{"compound": "La-doped m-HfO2 (P21/c), 6.25 cat% La, with 1.56% compensating O vacancies", "system": "Hf30La2O63 SQS supercell, one configuration, matched to the polar phase's (001) plane at 0% biaxial strain, own lowest-energy orientation", "method": "r²SCAN+rVV10", "effective coordination number of La": 6.1, "mean bond length of La [Å]": 2.357, "effective coordination number of Hf": 6.6, "mean bond length of Hf [Å]": 2.125, "effective coordination number of O": 3.3, "mean bond length of O [Å]": 2.131}
{"compound": "Hf0.5Zr0.5O2:La,H (Pbcn, La cation fraction 6.25%, H anion fraction 3.12%)", "system": "fully relaxed Hf15Zr15La2O62H2 supercell, one special quasi-random structure", "method": "r²SCAN+rVV10", "effective coordination number of La": 6.7, "mean bond length of La [Å]": 2.380, "effective coordination number of Hf": 5.8, "mean bond length of Hf [Å]": 2.084, "effective coordination number of Zr": 5.7, "mean bond length of Zr [Å]": 2.090}
{"compound": "polar orthorhombic (Pca21) Hf0.5Zr0.5O2 with La on 12.5% of the cation sites and compensating vacancies on 3.12% of the O sites", "system": "Hf14Zr14La4O62 SQS supercell, one configuration, matched to the polar phase's (111) plane at 0% biaxial strain, own lowest-energy orientation", "method": "r²SCAN+rVV10", "effective coordination number of La": 7.2, "mean bond length of La [Å]": 2.432, "effective coordination number of Hf": 6.6, "mean bond length of Hf [Å]": 2.133, "effective coordination number of Zr": 6.2, "mean bond length of Zr [Å]": 2.132}
{"compound": "antipolar orthorhombic (Pbca) HfO2 with La on 6.25% of the cation sites and H on 3.12% of the anion sites", "system": "stress-free, one quasi-random Hf30La2O62H2 cell", "method": "r²SCAN+rVV10", "effective coordination number of La": 6.9, "mean bond length of La [Å]": 2.361, "effective coordination number of Hf": 6.8, "mean bond length of Hf [Å]": 2.133, "effective coordination number of O": 3.4, "mean bond length of O [Å]": 2.138}